Simulation summary

According to HSE06//r2SCAN+rVV10, beta-Si₃N₄ (0001) surface bearing 6.0 NH₂ and 6.0 NH per nm² (surface unit cell of 1.50 nm²) has an Ev of the slab's upper half relative to E_vac of -5.01 eV and a local LUMO energy in the slab's upper half (vacuum level as zero) of -0.63 eV.
According to r2SCAN+rVV10, a rearranged form of bare monoclinic HfO2(001), after adsorbing 2.8 HF per nm² (1.05 nm² cell) (remark: a rebuilt layer, which a real surface needn't reach) has an Ev of the slab's upper half relative to E_vac of -7.43 eV and a local LUMO energy in the slab's upper half (vacuum level as zero) of -2.55 eV.
According to r2SCAN+rVV10, H-adsorbed AlN(101̄0) (θ = 4.3 H/nm², initially adsorbate-free surface) (surface unit cell of 0.93 nm²) has an Ev of the slab's upper half relative to E_vac of -6.27 eV and a local LUMO energy in the slab's upper half (vacuum level as zero) of -2.45 eV.